Simulation summary

- Pd5Al (space group Pnma): rev-vdW-DF2 (remark: counts from a falsely ferromagnetic state of an element) harmonic enthalpy of formation at 298 K -0.459 eV/atom
- γ-brass Co2Zn11: RPBE//rev-vdW-DF2 (remark: not checked against measurements) harmonic enthalpy of formation at 298 K -0.068 eV/atom
- CrB-type TaB: rev-vdW-DF2 (remark: not checked against measurements) harmonic enthalpy of formation at 298 K -0.826 eV/atom
- monoclinic Nb6C5 (space group C2/m): r²SCAN+rVV10//rev-vdW-DF2 (remark: not checked against measurements) harmonic enthalpy of formation at 298 K -0.745 eV/atom